{"compound": "clean Si₀.₅Ge₀.₅(001)-(2×1) strained to Si (−2.0%)", "system": "reaction SiH3CH3(g) → SiH2CH3* + H* (dissociative adsorption; SiH2CH3 goes to the Ge atom and H to the Si atom) at the two atoms of one dimer (bare Si and bare Ge), surface supercell of 2.36 nm²", "method": "transition-state theory on rev-vdW-DF2//r2SCAN+rVV10", "remark": "r2SCAN+rVV10 missed its lab check on barriers; one random arrangement of the alloy", "log rate (base 10, s⁻¹ per free site) with the gas at 1 Torr as the initial state, at 400 °C": 2.3, "log rate (base 10, s⁻¹ per free site) with the gas at 1 Torr as the initial state, at 600 °C": 2.3, "log rate (base 10, s⁻¹ per free site) with the gas at 1 Torr as the initial state, at 800 °C": 2.4, "log rate (base 10, s⁻¹ per free site) with the gas at 1 Torr as the initial state, at 1000 °C": 2.5, "common logarithm of the rate constant in s⁻¹ for the adsorbed reactant to cross the barrier at 400 °C": 9.3, "common logarithm of the rate constant in s⁻¹ for the adsorbed reactant to cross the barrier at 600 °C": 10.1}
{"compound": "hydroxylated α-Al2O3(0001), with 15.3 bridging OH per nm²", "system": "band of the symmetric Mo-Cl stretch of Cl bonded to Mo (mixed with the motion of the slab's own bonds; skeletal bend at Mo bonded to three Cl and two O; one mode per cell) at the reacting site after the step O-MoCl4* + H2O → O-MoCl3(OH)* + HCl (earlier: MoCl5 binds at O-H and loses Cl as HCl), 1.4 nm² cell", "method": "r2SCAN+rVV10", "remark": "the product may have lower forms", "average interatomic distance in the bonds that stretch [Å]": 2.342, "Cartesian spring constant between the bonded atoms along the internuclear axis [eV/Å²]": 9.6}
{"compound": "amorphous InGaZnO4 with 6.9 OH per nm²", "system": "band of the antisymmetric Sn-C stretch of CH3 bonded to Sn (one mode per cell) at the reacting site after the step O-SnMe3* + H2O → O-SnMe2(OH)* + CH4 (earlier: SnMe4 binds at O-H and loses Me as CH4), 1.2 nm² cell", "method": "DFT (PBEsol)", "remark": "not checked against measurements; one small patch, and a learned potential made the glass; another conformer than in r2SCAN+rVV10; the product may have lower forms", "IR intensity per cell from the dynamic dipole normal to the surface [km/mol]": 0.8}
{"compound": "aqueous-phase HCl attack that cleaves the Ti–O bond of the Ti-silicate model cluster TiF₃-OSi(OH)₃", "system": "extra explicit H2O: 3, etchant: 1 mol/L, preassociated, pathway: metal binds incoming ligand first", "method": "PBE0-D3(BJ)/SMD//B3LYP-D4", "remark": "this method missed its lab check; includes the metal's uptake of water; the metal may hold too few waters; forms with a further bridge, which can be much lower, were left out", "ΔG_RC relative to isolated reactants (T = 25 °C) [kJ/mol]": -24.9, "Gibbs free energy of the first transition state (Ti-Cl bond formation) relative to the separated reactants at 25 °C [kJ/mol]": 7.6, "Gibbs free energy of the first intermediate (bond intact, new non-water ligand on the metal) relative to the separated reactants at 25 °C [kJ/mol]": -21.5, "TS2 free energy referenced to the free reactants (H-transfer step, T = 25 °C) [kJ/mol]": -13.5, "G_rel of intermediate 2 after coordination of a new non-water ligand to the metal and before bond cleavage (25 °C, reference: separated reactants) [kJ/mol]": -17.5, "ΔG(separated reactants → product complex) at 25 °C [kJ/mol]": -17.5}
{"compound": "diamond cubic Si", "space_group": "Fd-3m", "system": "In on Si's site next to Pt on Si's site, charge 0, spin 1/2, about Cs symmetry, nucleus: Si with 1 Pt at 2.34 Å and 3 Si at 2.34 to 2.35 Å, with the most spin", "method": "PBEsol on HSE06 geometries", "remark": "the isotropic part lacks core polarization", "²⁹Si isotropic hyperfine coupling constant [MHz]": -40.8, "anisotropic ²⁹Si hyperfine constant b (A∥ = a + 2b) [MHz]": -19.7}
{"compound": "zinc-blende ZnS(110), with one H2S for each top Zn, a third of them split into SH and H", "system": "band of the S-H stretch of hydrogen-bonded SH2 bonded to Zn (the lower in wavenumber of 2 such; one mode per cell) at the reacting site before the step S-H* + MoO2Cl2 → S-MoO2Cl* + HCl, 1.2 nm² cell", "method": "r2SCAN+rVV10", "remark": "rough for a hydrogen-bonded group", "anharmonic wavenumber ν̃_anh (Morse approximation) [cm^-1]": 1983}
{"compound": "isolated Mg adatom at the B-type step (triangular microfacet) on Hf(0001)", "method": "transition-state theory on PBEsol", "remark": "the same calculation in r2SCAN+rVV10 missed its lab check on barriers", "hopping rate per path along the step edge, at its foot, at 25 °C [s⁻¹]": 1.5e+08, "hopping rate per path along the step edge, at its foot, at 100 °C [s⁻¹]": 1.1e+09, "hopping rate per path along the step edge, at its foot, at 250 °C [s⁻¹]": 1.1e+10, "hopping rate per path along the step edge, at its foot, at 400 °C [s⁻¹]": 3.7e+10}
{"compound": "amorphous ZrSiO4", "system": "one triplet O2 molecule, at one cell's lowest site, centred 2.42 Å from the nearest atom of the undisturbed glass, closest contact O to O 2.60 Å, at rest", "method": "r2SCAN+rVV10", "remark": "a learned potential made the glass; the search can miss sites where the gas takes an electron or reacts", "molecular Bader charge [e]": -0.05, "integrated spin density on the molecule divided by the free-molecule value": 0.98, "bond distance within the molecule [Å]": 1.222, "max. atomic displ. (host atoms) [Å]": 0.30, "ΔE_strain of the amorphous host [eV]": 0.10}
{"compound": "reaction SiH(SiH₃)₂-SiH₃ + H2O (Si-Si cleavage, aqueous, Si cluster model)", "system": "no added explicit waters, c(etchant) = 1 mol dm⁻³, adduct-free direct pathway", "method": "ωB97M-V/SMD//B3LYP-D4", "remark": "this method missed its lab check", "gas-phase ΔE_el part of the activation Gibbs energy at 25 °C [kJ/mol]": 175.0, "implicit-solvent correction to the activation free energy at 25 °C [kJ/mol]": -24.4, "ΔZPE‡ at 25 °C [kJ/mol]": 4.1, "ΔH_therm contribution to ΔG‡(25 °C) [kJ/mol]": -2.8, "−TΔS‡ at 25 °C [kJ/mol]": 28.5}
{"compound": "vapor-phase SiHCl insertion into a bond of MoCl₄ producing Mo(SiHCl₂)Cl₃", "method": "ωB97X-D3(BJ)", "length of the reacting Mo–Cl bond in the first reactant [Å]": 2.22, "Mayer bond index for the Mo-Cl bond that reacts in the first reactant": 1.12, "net charge on the Mo atom in reactant 1 by Hirshfeld partitioning [e]": 0.61}
{"compound": "tetragonal SrTiO₃(001) with TiO₂ termination, initially bare, after uptake of 7.4 HCl/nm²", "system": "cell area 1.21 nm²", "method": "r2SCAN+rVV10", "remark": "a rebuilt layer, which a real surface needn't reach", "highest occupied state of the slab's upper half relative to the vacuum level [eV]": -7.19, "lowest unoccupied eigenvalue of the upper half of the slab, aligned to the vacuum level [eV]": -4.88}
{"compound": "reaction Al(EtCp)Cl* → AlCl* + (EtCp)* on Al/Ru-terminated RuAl(110)", "method": "harmonic transition-state theory on rev-vdW-DF2", "remark": "this method missed its lab check on barriers", "log₁₀(k_−1/s⁻¹), reverse step, per site with θ = 1 for each reacting adsorbate, T = 300 °C": 9.2}
{"compound": "interfacial C at coincident Ir(111)/TiN(001)", "system": "solute coverage 1 atom per 1.02 nm², 16:11 coincidence cell, 4.3° rotation, TiN strained 3.6% and 0.3%", "method": "RPBE", "remark": "the same calculation in r2SCAN missed its lab check; an idealized interface, with no sites tried inside the TiN", "Rice-Wang embrittlement energy per solute atom, signed negative for embrittlers and positive for cohesion enhancers, solute ending up on the Ir fracture surface [eV]": 0.04}
{"compound": "wurtzite AlN", "space_group": "P63mc", "system": "O on N's site next to Zr on Al's site, charge 0, spin 1, about Cs symmetry, nucleus: Zr with 4 N at 2.10 to 2.69 Å and 1 O at 2.21 Å, part of the defect and with the most spin", "method": "PBEsol on HSE06 geometries", "remark": "hardly checked against measurements for such a metal; the ground state is unsure; the orbital term is left out, and may be large; the isotropic part lacks core polarization", "anisotropic component (A∥ − A_iso)/2 of the ⁹¹Zr hyperfine tensor [MHz]": -7.61}
{"compound": "a 3-atom Pd cluster on bare CoSi2(111), ending in a Si-Co-Si trilayer", "system": "lowest form found, unreacted with the surface", "method": "r2SCAN+rVV10", "remark": "this method missed its lab check; this method wrongly makes the bulk metal magnetic", "energy per atom above the bulk-metal reference [eV]": -0.34}
{"compound": "MgO", "system": "Au-on-Mg substitution, N↑ − N↓ equivalent to 2 μB at q = +1 and 1 μB at q = 0", "method": "HSE06 + one-dimensional multiphonon theory", "remark": "the spin is unsure; the carrier changes its orbital on the way; other routes probably dominate; such values missed their lab check badly, and real capture can be far faster", "hole capture cross-section σ_p at 300 K via direct multiphonon emission, defect charge q = 0 before capture [cm²]": 6e-23, "hole capture cross-section σ_p at 150 K via direct multiphonon emission, defect charge q = 0 before capture [cm²]": 4.7e-23, "hole capture cross-section σ_p at 450 K via direct multiphonon emission, defect charge q = 0 before capture [cm²]": 1.1e-22, "C_p (300 K, direct multiphonon capture, defect charge q = 0 before capture) [cm³/s]": 4.7e-16, "activation energy of the hole capture cross section near 300 K for charge state 0 [eV]": 0.03}